Simulation summary

KGaPH in P3m1, trigonal by r2SCAN => DOS effective mass m_d* of the conduction band 0.21 m_e, effective density of states at the conduction band edge at room temperature 2.4e+18 cm⁻³, CB1–CB2 separation 1.69 eV, hole mass 0.67 m_e, hole density-of-states effective mass 2.5 m_e, valence-band effective DOS at room temperature 1e+20 cm⁻³